{"compound": "orthorhombic KLaHf2O6 (potassium lanthanum hafnium oxide)", "space_group": "Amm2, orthorhombic", "method": "MACE-MPA-0 (machine-learned potential)", "remark": "without LO-TO splitting", "highest optical phonon frequency at Γ [cm-1]": 763}
{"compound": "monoclinic C8H2I4O4", "space_group": "C2/m, monoclinic", "method": "rVV10", "remark": "without LO-TO splitting", "highest optical phonon frequency at Γ [cm-1]": 2721}
{"compound": "tetragonal intermetallic Sc2Rh4ZnAl", "space_group": "P4/mmm, tetragonal", "method": "DFT-HSE06", "remark": "without LO-TO splitting", "highest optical phonon frequency at Γ [cm-1]": 358}
{"compound": "trigonal intermetallic Pt2Co5Ni3", "space_group": "P3m1, trigonal", "method": "PET-OMat-S (machine-learned potential)", "remark": "without LO-TO splitting", "highest optical phonon frequency at Γ [cm-1]": 287}